Calculations on the (11-20) surface of SrSn2Te3 in P-3m1 (4.5 Å film) with DFT (PBEsol) yield an IP of 4.7 eV.
With r²SCAN+D3(BJ), we obtain for Al4Se5S in Cm a D$_{calc}$ of 3.992 g/cm3, an average nearest-neighbor distance ⟨d$_{NN}$⟩ of 2.375 Å, a cell length a of 19.38 Å, a b of 3.751 Å, a c of 6.120 Å and a conventional unit-cell parameter β of 90.74 deg.
With r²SCAN+SOC, we obtain for Hg substituting for Al in Mo3Al2C in P4132 (1 in 8) an energy of substitution of 0.9 eV.
Calculations on the (100) facet of lanthanum ytterbium oxide perovskite (6.0 Å film) with DFT (r2SCAN) yield an average nearest-neighbor distance ⟨d$_{NN}$⟩ of 2.180 Å, a height difference between the highest and lowest nuclei in the film of 4.725 Å and a shortest nearest-neighbor distance of 2.113 Å.